Simulation summary

GeIn₂MgN₄ [Pmm2] by PET-OMAD-S (machine-learned potential) → atomic volume 13 Å3/atom